DFT results

formula  case  theory  Bader charge of the reacting W atom at the transition state [e]  Bader charge of the reacting C atom at the transition state [e]  Bader charge of the reacting H atom at the transition state [e]
bare W(110) slab  reaction HfCp(NMe2)3 → C11H22HfN3* + H* (by C-H scission; HfCp(NMe2)3 = (cyclopentadienyl)tris(dimethylamido)hafnium) at a full inhibitor layer of acetic acid (bound by AcOH → C2H3O2* + ½ H2; 7.4 per nm²), less one molecule per cell,, 1.48 nm² of surface per supercell  r2SCAN+rVV10  0.20  0.52  -0.28